With HSE06 hybrid DFT, we obtain for MoCrN₄ (space group Pmmn, No. 59) a calculated lowest direct bandgap of 1.00 eV.
With HSE06 hybrid DFT, we obtain for ZrBa₄N₄ (space group P-1, No. 2) a calculated lowest direct bandgap of 1.85 eV.
With r2SCAN meta-GGA, we obtain for CdAlGe3Si3AsS (space group R3m) an atomic volume of 22 Å³/atom.
Calculations on In₇As₅S₃ (space group R3m, No. 160) with r²SCAN+rVV10 yield a mean sound velocity (Debye average) of 2.38 km/s, a maximum sound velocity over all directions of 4.28 km/s, a minimum sound velocity over all directions of 1.70 km/s, a polycrystalline acoustic impedance of 20.1 MRayl and a minimum lattice thermal conductivity at 300 K (Cahill model) of 0.48 W/(m K).
With HSE06 hybrid DFT, we obtain for AcNbO4 (space group P21/c) a calculated band-gap energy of 5.8 eV.
Calculations on Gd2CuTiO6 (space group Pmc21) with r²SCAN+U (remark: without LO-TO splitting) yield a highest Γ-point phonon frequency of 741 cm^-1.
With r2SCAN meta-GGA, we obtain for Al₃MgCu₁₂S₁₆ (space group I-43m, No. 217) an E_form of -0.6 eV per atom.
With r2SCAN meta-GGA, we obtain for Pt₃NiS₄ (space group P4₂/m, No. 84) a compression modulus of 157 GPa.